DFT results

## SiO2(101) surface in the α-cristobalite phase with a silanol number of 4.9 OH/nm² (single silanols), etch step (*O)2SiF2 + SF4(g) → (*O)SiF3 + *OSF3 (SF4 breaking the Si-O back bond; once the site has reacted with 1 HF), 1.63 nm² cell
r2SCAN+rVV10 results
pre-reaction highest occupied energy level of the slab with respect to vacuum: -8.20 eV
E_LUMO − E_vac of the slab before reaction: -1.59 eV
change in the slab's outward dipole per simulation cell from the unreacted surface to the products before desorption: -0.08 e Å

## OH-covered anatase TiO2(001) with 4.7 nm⁻² on-top OH, after one-for-one Br-for-OH exchange of 3.1 OH nm⁻², 1.28 nm² cell
r2SCAN+rVV10 results
valence band edge of the slab, referenced to the vacuum level: -7.43 eV
LUMO level of the slab relative to vacuum: -5.73 eV

## β-Si3N4(0001) with NH2 and NH coverages of 6.0 and 6.0 nm⁻², etch step (*N)SnF3 + H2O(g) → *NH + SnF3(OH)(g) (H2O breaking the last Sn-N back bond; once the site has reacted with 2 HF; Sn in place of the reacting Si atom; the site also has a dative bond to *NH; the site also has a dative bond to *NH2), 1.50 nm² cell
r2SCAN+rVV10 results
pre-reaction highest occupied energy level of the slab with respect to vacuum: -5.31 eV
E_LUMO − E_vac of the slab before reaction: -1.22 eV
position of the slab's highest occupied electronic level after the step and loss of any gaseous product (vacuum level set to zero): -4.43 eV
vacuum-aligned lowest unoccupied level of the product slab, free of gaseous products: -0.61 eV

## Ge(100) slab with H surface coverage of 12.5 atoms per square nanometre, built from the bare p(2×2) surface with buckled dimers, 1.28 nm² cell
r2SCAN+rVV10 results
remark: a rebuilt layer, which a real surface needn't reach; this method missed its lab check on level shifts
valence band edge of the slab, referenced to the vacuum level: -4.91 eV
LUMO level of the slab relative to vacuum: -3.27 eV

## clean Si(111)-2×2 with adatoms, reaction NH3(g) → NH2* + H* (dissociative adsorption; NH2 goes to the Si adatom and H to the Si rest atom) at an adatom and the nearest rest atom (bare Si and bare Si), 1.54 nm² cell
r2SCAN+rVV10 results
remark: its k-points omit Γ, so the gap may be too wide
vacuum-aligned highest occupied eigenvalue of the initial slab: -5.13 eV
vacuum-referenced LUMO level of the slab prior to the reaction: -4.34 eV

## H-covered Si(001)-2×1, reaction GeCl2(g) + H* → GeHCl2* (insertion in a surface bond) at a surface Ge atom next to Si, 2.36 nm² cell
r2SCAN+rVV10 results
remark: its k-points omit Γ, so the gap may be too wide
vacuum-aligned highest occupied eigenvalue of the initial slab: -5.38 eV
vacuum-referenced LUMO level of the slab prior to the reaction: -3.39 eV

## initially bare C-type (bixbyite) In2O3(111) after 2-for-1 substitution of Cl for O at 0.6 O sites per square nanometer, 1.78 nm² cell
HSE06//r2SCAN+rVV10 results
valence band edge of the slab, referenced to the vacuum level: -7.45 eV
LUMO level of the slab relative to vacuum: -5.02 eV

## H-covered diamond(111), neutral Sn atom on C's site, 0.88 nm² cell
r2SCAN+rVV10 results
remark: includes a rearrangement of the surface; its k-points omit Γ, so the gap may be too wide
highest occupied level of the slab (with Sn in the eighth atomic layer, relative to vacuum): -3.19 eV
lowest unoccupied level of the slab (with Sn in the eighth atomic layer, relative to vacuum): -0.59 eV

## pristine AlN(11-20), reaction GaCl(g) → GaCl* (adsorption of a growth species), 1.07 nm² cell
r2SCAN+rVV10 results
remark: its k-points omit Γ, so the gap may be too wide
highest occupied level of the slab (before adsorption, relative to vacuum): -6.07 eV
lowest unoccupied level of the slab (before adsorption, relative to vacuum): -2.03 eV
highest occupied level of the slab (with the molecule adsorbed, relative to vacuum): -5.80 eV
lowest unoccupied level of the slab (with the molecule adsorbed, relative to vacuum): -2.89 eV

## monolayer h-BN, etch step F2(g) → F (near the surface, with no covalent bond to it) + F (on 1 B) (F2 breaking its F-F bond), 1.35 nm² cell
r2SCAN+rVV10 results
pre-reaction highest occupied energy level of the slab with respect to vacuum: -6.42 eV
E_LUMO − E_vac of the slab before reaction: -0.83 eV
transition-state shift in the cell's outward dipole moment, referenced to the surface before the step: -0.65 e Å

## amorphous Al2O3 with 7.2 OH per nm², full inhibitor layer of methanesulfonic acid (bound by MeSO3H + OH* → CH3SO3* + H2O), 1.11 nm² cell, 3.6 molecules per nm²
r2SCAN+rVV10 results
remark: one patch of a glass that a learned potential made; the slab has a lower form
energy of the highest occupied electronic state of the slab with respect to the vacuum level: -6.58 eV
slab CBM vs. vacuum: -2.13 eV